First-principles data

N on O's site with added H near the interface of amorphous SiO2 on amorphous InGaZnO4 (3.0 Å into the amorphous InGaZnO4 from interface 1) was studied in HSE06 (remark: one site in one model; includes a wider rearrangement of the stack; an unsure charge correction; the passivant doesn't stay bonded at the defect; not checked against measurements), where its binding energy (positive if bound) relative to interstitial H 6.0 Å into the amorphous InGaZnO4 (Fermi level at the VBM of amorphous InGaZnO4) equals 0.18 eV and its binding energy (positive if bound) relative to interstitial H 6.0 Å into the amorphous InGaZnO4 (Fermi level at mid-gap of amorphous InGaZnO4) equals 0.18 eV.